Calculated properties

## CaNiGeH (P4/nmm), r2SCAN lattice parameters and atomic positions
r2SCAN + Boltzmann transport with a constant mean free path results
remark: not checked against measurements
transverse orbital magnetoresistance Δρ/ρ at Bλ = 100 T nm (averaged over three axes): 0.98 %
transverse orbital magnetoresistance Δρ/ρ at Bλ = 1000 T nm (averaged over three axes): 47 %
longitudinal orbital MR (three-axis average, field × mean free path = 100 T nm): 0.092 %
longitudinal orbital MR (three-axis average, field × mean free path = 1000 T nm): 2.0 %

## hydroxylated (-111) surface of monoclinic HfO2 with 2.3 terminal OH/nm² and 2.3 bridging OH/nm², band of the Hf-O stretch of OH bonded to Hf (mixed with the motion of the slab's own bonds; one mode per cell) at the reacting site before the step O-H* + ZnEt2 → O-ZnEt* + C2H6, in-plane cell area of 1.3 nm²
r2SCAN+rVV10 results
remark: less sure, as it couples to atoms that were held
share of the assigned vibration in the band: 40 %

## amorphous SiO2 surface with an OH density of 4.1 nm⁻², reaction O-H* + HfCl4 → O-HfCl3* + HCl at a full inhibitor layer of butyltrihydroxysilane (bound by Si(nBu)(OH)3 + H* → SiC4H11O2* + H2O; 2.8 per nm²), less one molecule per cell,, A = 1.45 nm² per cell
HSE06-D3(BJ)//r2SCAN+rVV10 results
remark: not checked against measurements; one patch of a glass that a learned potential made; the slab has a lower form; the top may be a constrained point on the way into the layer
energy of the transition state with respect to the separated reactants: -1.11 eV
activation barrier from the adsorbed state: 0.64 eV
ETS(inhibited) − ETS(uninhibited), each at its best site: -0.37 eV

## LiNi2Si (Fm-3m)
r2SCAN meta-GGA results
remark: not checked against measurements
fraction of the Fermi surface area on open sheets: 82 %
closed hole pockets, proportion of FS area: 18 %